| Crystal | Space group | Method | Optimally tuned short-range exact-exchange fraction [%] | Spread of the Wannier function used for tuning [Å²] |
|---|---|---|---|---|
| GeSi3 | P-4m2, tetragonal | an optimally tuned hybrid (PBE-based) | 23.8 | 2.02 |
| MoIn2O6 | P42/mnm, tetragonal | an optimally tuned hybrid (PBE-based) | 19.3 | 1.16 |
| Na4WO5 | P-1 | an optimally tuned hybrid (PBE-based) | 25.5 | 1.08 |
| Ta3YO9 | P21/m, monoclinic | an optimally tuned hybrid (PBE-based) | 22.9 | 1.17 |
| BeGeN2 | I-42d | an optimally tuned hybrid (PBE-based) | 25.1 | 1.34 |